Calculated properties

vdW-DF3-opt1 run on Y2GaTe (R-3m) finished: V/N = 26.6 Å3/atom
r2SCAN run on Ag6As2O6SeS (R3) finished: V/N = 17.5 Å3/atom
BEEF-vdW run on Cu2SnSb (R-3m) (remark: without LO-TO splitting) finished: maximum zone-center phonon frequency (no LO-TO splitting) = 146 cm^-1
PBEsol run on Ga4As3Bi (P-43m) finished: calculated band gap = 0.00 eV
HSE12s run on Li2MgGa (Fm-3m) finished: calculated band gap = 0.00 eV
HSE06 run on Ga2Al4N5P (P3m1) finished: V/N = 12.0 Å3/atom
PET-OMat-S (machine-learned potential) run on Ti2MoGa (P4/mmm) finished: lowest zone-center optical phonon frequency (negative if imaginary) = 161.5 cm^-1
LDA run on ScZrNi2 (Amm2) finished: N(E) within ~0.2 eV of E_F = 0.734 states/eV per atom, mean magnitude of the group velocity on the Fermi surface = 3.188 10⁵ m/s
LDA run on Ag2GaScS4 (I-4) finished: lowest zone-center optical phonon frequency (negative if imaginary) = 31.97 cm^-1
PBEsol run on CdZn6S7 (R3m) finished: calculated minimum direct energy gap = 1.570 eV
HSE06 run on NbSe (P63/mmc) finished: lowest zone-center optical phonon frequency (negative if imaginary) = 134.8 cm^-1
MACE-MPA-0 (machine-learned potential) run on Hf4Sn2Bi3Sb3 (Fmm2) finished: polycrystalline transverse sound velocity = 1.832 km s⁻¹, Debye temperature Θ_D from the average sound velocity = 208.9 K